DFT results

## gas-phase reaction AsH2(NHtBu) → AsH2(NH2) + Me2C=CH2
transition-state theory on r2SCAN-D4//PBE0-D3(BJ) results
remark: not checked against measurements
log10 of the high-pressure rate constant in s⁻¹ (200 °C): -14.8
log10 of the high-pressure rate constant in s⁻¹ (300 °C): -9.8
log10 of the high-pressure rate constant in s⁻¹ (400 °C): -6.3

## gas-phase reaction Zn(nPr)2 → ZnH(nPr) + propene
transition-state theory on PBE0-D3(BJ) results
remark: not checked against measurements
log10 of the high-pressure rate constant in s⁻¹ (200 °C): -6.4
log10 of the high-pressure rate constant in s⁻¹ (300 °C): -2.9
log10 of the high-pressure rate constant in s⁻¹ (400 °C): -0.4

## the gas-phase reaction BiH2(NCO) → BiH + HNCO
transition-state theory on PBE0-D3(BJ) results
remark: not checked against measurements; the products need a change of spin
log10 of the high-pressure rate constant in s⁻¹ (200 °C): -3.0
log10 of the high-pressure rate constant in s⁻¹ (300 °C): -0.1
log10 of the high-pressure rate constant in s⁻¹ (400 °C): 1.9

## the gas-phase reaction Sn(nBu)Cl3 → SnHCl3 + C4H8, C4H8: 1-butene
transition-state theory on ωB97M-V//PBE0-D3(BJ) results
remark: not checked against measurements
log10 of the high-pressure rate constant in s⁻¹ (200 °C): -18.7
log10 of the high-pressure rate constant in s⁻¹ (300 °C): -13.1
log10 of the high-pressure rate constant in s⁻¹ (400 °C): -9.1

## gas-phase reaction AlMe2(NHEt) → AlHMe2 + HN=CHMe
transition-state theory on ωB97M(2)//PBE0-D3(BJ) results
remark: not checked against measurements; the saddle lies below the separated products
log10 of the high-pressure rate constant in s⁻¹ (200 °C): -4.3
log10 of the high-pressure rate constant in s⁻¹ (300 °C): -1.3
log10 of the high-pressure rate constant in s⁻¹ (400 °C): 0.9

## gas-phase reaction Ti(NiPr2)(OMe)3 → TiH(OMe)3 + iPrN=CMe2
transition-state theory on ωB97M(2)//PBE0-D3(BJ) results
remark: not checked against measurements
log10 of the high-pressure rate constant in s⁻¹ (200 °C): -7.0
log10 of the high-pressure rate constant in s⁻¹ (300 °C): -3.5
log10 of the high-pressure rate constant in s⁻¹ (400 °C): -1.0

## the gas-phase reaction In(iPr)3 → InH(iPr)2 + propene
transition-state theory on ωB97M-V//PBE0-D3(BJ) results
remark: not checked against measurements
log10 of the high-pressure rate constant in s⁻¹ (200 °C): -3.7
log10 of the high-pressure rate constant in s⁻¹ (300 °C): -0.9
log10 of the high-pressure rate constant in s⁻¹ (400 °C): 1.1

## gas-phase reaction Ge(OiPr)4 → Ge(OH)(OiPr)3 + propene
transition-state theory on ωB97M(2)//PBE0-D3(BJ) results
remark: not checked against measurements
log10 of the high-pressure rate constant in s⁻¹ (200 °C): -13.1
log10 of the high-pressure rate constant in s⁻¹ (300 °C): -8.3
log10 of the high-pressure rate constant in s⁻¹ (400 °C): -4.9

## the gas-phase reaction GeMe3(NHtBu) → GeMe3(NH2) + Me2C=CH2
transition-state theory on r2SCAN-D4//PBE0-D3(BJ) results
remark: not checked against measurements
log10 of the high-pressure rate constant in s⁻¹ (200 °C): -15.9
log10 of the high-pressure rate constant in s⁻¹ (300 °C): -10.8
log10 of the high-pressure rate constant in s⁻¹ (400 °C): -7.2

## the gas-phase reaction SbH2(OtBu) → SbH + tBuOH
transition-state theory on PBE0-D3(BJ) results
remark: not checked against measurements; the products need a change of spin
log10 of the high-pressure rate constant in s⁻¹ (200 °C): -7.2
log10 of the high-pressure rate constant in s⁻¹ (300 °C): -3.6
log10 of the high-pressure rate constant in s⁻¹ (400 °C): -1.1

## the gas-phase reaction SnH3Et → SnH4 + C2H4
transition-state theory on ωB97M(2)//PBE0-D3(BJ) results
remark: not checked against measurements
log10 of the high-pressure rate constant in s⁻¹ (200 °C): -26.8
log10 of the high-pressure rate constant in s⁻¹ (300 °C): -19.8
log10 of the high-pressure rate constant in s⁻¹ (400 °C): -14.9

## gas-phase reaction InH2Cl → InH + HCl
transition-state theory on CCSD(T)//PBE0-D3(BJ) results
remark: not checked against measurements
log10 of the high-pressure rate constant in s⁻¹ (200 °C): -6.6
log10 of the high-pressure rate constant in s⁻¹ (300 °C): -3.0
log10 of the high-pressure rate constant in s⁻¹ (400 °C): -0.6

## the gas-phase reaction Hf(nPr)Cl3 → HfHCl3 + propene
transition-state theory on ωB97M-V//PBE0-D3(BJ) results
remark: not checked against measurements; the saddle lies below the separated products
log10 of the high-pressure rate constant in s⁻¹ (200 °C): 0.0
log10 of the high-pressure rate constant in s⁻¹ (300 °C): 2.3
log10 of the high-pressure rate constant in s⁻¹ (400 °C): 3.9

## the gas-phase reaction SnH3(OSiMe3) → SnH2 + SiMe3(OH)
transition-state theory on CCSD(T)//PBE0-D3(BJ) results
remark: not checked against measurements
log10 of the high-pressure rate constant in s⁻¹ (200 °C): -9.8
log10 of the high-pressure rate constant in s⁻¹ (300 °C): -5.8
log10 of the high-pressure rate constant in s⁻¹ (400 °C): -3.0

## gas-phase reaction Hf(NHEt)(NMe2)3 → HfH(NMe2)3 + HN=CHMe
transition-state theory on CCSD(T)//PBE0-D3(BJ) results
remark: not checked against measurements; the saddle lies below the separated products
log10 of the high-pressure rate constant in s⁻¹ (200 °C): -5.7
log10 of the high-pressure rate constant in s⁻¹ (300 °C): -2.4
log10 of the high-pressure rate constant in s⁻¹ (400 °C): -0.1

## gas-phase reaction Si(NHiPr)(OMe)3 → SiH(OMe)3 + HN=CMe2
transition-state theory on r2SCAN-D4//PBE0-D3(BJ) results
remark: not checked against measurements
log10 of the high-pressure rate constant in s⁻¹ (200 °C): -19.1
log10 of the high-pressure rate constant in s⁻¹ (300 °C): -13.5
log10 of the high-pressure rate constant in s⁻¹ (400 °C): -9.6

## gas-phase reaction SiMe3(NiPr2) → SiMe3(NHiPr) + propene
transition-state theory on r2SCAN-D4//PBE0-D3(BJ) results
remark: not checked against measurements
log10 of the high-pressure rate constant in s⁻¹ (200 °C): -16.8
log10 of the high-pressure rate constant in s⁻¹ (300 °C): -11.5
log10 of the high-pressure rate constant in s⁻¹ (400 °C): -7.8

## the gas-phase reaction TaCl4(OEt) → TaCl4(OH) + C2H4
transition-state theory on r2SCAN-D4//PBE0-D3(BJ) results
remark: not checked against measurements
log10 of the high-pressure rate constant in s⁻¹ (200 °C): -8.5
log10 of the high-pressure rate constant in s⁻¹ (300 °C): -4.6
log10 of the high-pressure rate constant in s⁻¹ (400 °C): -1.8

## gas-phase reaction B(nPr)3 → BH(nPr)2 + propene
transition-state theory on ωB97M-V results
remark: not checked against measurements; the saddle lies below the separated products
log10 of the high-pressure rate constant in s⁻¹ (200 °C): -1.0
log10 of the high-pressure rate constant in s⁻¹ (300 °C): 1.4
log10 of the high-pressure rate constant in s⁻¹ (400 °C): 3.1

## gas-phase reaction PtHMe(cod) → Pt(cod) + CH4, cod: 1,5-cyclooctadiene
transition-state theory on r2SCAN-D4//PBE0-D3(BJ) results
remark: not checked against measurements; the saddle lies below the separated products
log10 of the high-pressure rate constant in s⁻¹ (200 °C): -2.4
log10 of the high-pressure rate constant in s⁻¹ (300 °C): 1.1
log10 of the high-pressure rate constant in s⁻¹ (400 °C): 3.4

## gas-phase reaction Ge(iBu)Cl3 → GeHCl3 + Me2C=CH2
transition-state theory on PBE0-D3(BJ) results
remark: not checked against measurements
log10 of the high-pressure rate constant in s⁻¹ (200 °C): -19.7
log10 of the high-pressure rate constant in s⁻¹ (300 °C): -14.0
log10 of the high-pressure rate constant in s⁻¹ (400 °C): -9.9

## gas-phase reaction BMe2(NHEt) → BMe2(NH2) + C2H4
transition-state theory on r2SCAN-D4//PBE0-D3(BJ) results
remark: not checked against measurements
log10 of the high-pressure rate constant in s⁻¹ (200 °C): -24.6
log10 of the high-pressure rate constant in s⁻¹ (300 °C): -17.9
log10 of the high-pressure rate constant in s⁻¹ (400 °C): -13.2

## gas-phase reaction ZnMe(vinyl) → ZnHMe + C2H2
transition-state theory on ωB97M-V//PBE0-D3(BJ) results
remark: not checked against measurements
log10 of the high-pressure rate constant in s⁻¹ (200 °C): -13.3
log10 of the high-pressure rate constant in s⁻¹ (300 °C): -8.6
log10 of the high-pressure rate constant in s⁻¹ (400 °C): -5.3

## gas-phase reaction SeH(OtBu) → SeH(OH) + Me2C=CH2
transition-state theory on CCSD(T)//PBE0-D3(BJ) results
remark: not checked against measurements
log10 of the high-pressure rate constant in s⁻¹ (200 °C): -11.5
log10 of the high-pressure rate constant in s⁻¹ (300 °C): -7.0
log10 of the high-pressure rate constant in s⁻¹ (400 °C): -3.9

## gas-phase reaction Ge(OEt)4 → Ge(OH)(OEt)3 + C2H4
transition-state theory on r2SCAN-D4//PBE0-D3(BJ) results
remark: not checked against measurements
log10 of the high-pressure rate constant in s⁻¹ (200 °C): -12.4
log10 of the high-pressure rate constant in s⁻¹ (300 °C): -7.7
log10 of the high-pressure rate constant in s⁻¹ (400 °C): -4.5

## gas-phase reaction Ag(NEtMe) → Ag(NHMe) + C2H4
transition-state theory on PBE0-D3(BJ) results
remark: not checked against measurements
log10 of the high-pressure rate constant in s⁻¹ (200 °C): -8.6
log10 of the high-pressure rate constant in s⁻¹ (300 °C): -4.8
log10 of the high-pressure rate constant in s⁻¹ (400 °C): -2.1

## gas-phase reaction AlH2F → AlH + HF
transition-state theory on PBE0-D3(BJ) results
remark: not checked against measurements
log10 of the high-pressure rate constant in s⁻¹ (200 °C): -21.3
log10 of the high-pressure rate constant in s⁻¹ (300 °C): -15.2
log10 of the high-pressure rate constant in s⁻¹ (400 °C): -10.8

## gas-phase reaction AsH2(OiPr) → AsH + iPrOH
transition-state theory on CCSD(T)//PBE0-D3(BJ) results
remark: not checked against measurements; the products need a change of spin
log10 of the high-pressure rate constant in s⁻¹ (200 °C): -9.4
log10 of the high-pressure rate constant in s⁻¹ (300 °C): -5.4
log10 of the high-pressure rate constant in s⁻¹ (400 °C): -2.6

## gas-phase reaction SbH2(NHtBu) → SbH2(NH2) + Me2C=CH2
transition-state theory on ωB97M(2)//PBE0-D3(BJ) results
remark: not checked against measurements
log10 of the high-pressure rate constant in s⁻¹ (200 °C): -17.6
log10 of the high-pressure rate constant in s⁻¹ (300 °C): -12.2
log10 of the high-pressure rate constant in s⁻¹ (400 °C): -8.4

## gas-phase reaction AlH2Et → AlH3 + C2H4
transition-state theory on CCSD(T)//PBE0-D3(BJ) results
remark: not checked against measurements
log10 of the high-pressure rate constant in s⁻¹ (200 °C): -1.6
log10 of the high-pressure rate constant in s⁻¹ (300 °C): 0.9
log10 of the high-pressure rate constant in s⁻¹ (400 °C): 2.6

## gas-phase reaction Si(OEt)4 → Si(OH)(OEt)3 + C2H4
transition-state theory on CCSD(T)//PBE0-D3(BJ) results
remark: not checked against measurements
log10 of the high-pressure rate constant in s⁻¹ (200 °C): -15.4
log10 of the high-pressure rate constant in s⁻¹ (300 °C): -10.2
log10 of the high-pressure rate constant in s⁻¹ (400 °C): -6.5

## the gas-phase reaction Mo(NtBu)2(OiPr)2 → Mo(NtBu)2(OH)(OiPr) + propene
transition-state theory on PBE0-D3(BJ) results
remark: not checked against measurements
log10 of the high-pressure rate constant in s⁻¹ (200 °C): -12.5
log10 of the high-pressure rate constant in s⁻¹ (300 °C): -7.9
log10 of the high-pressure rate constant in s⁻¹ (400 °C): -4.6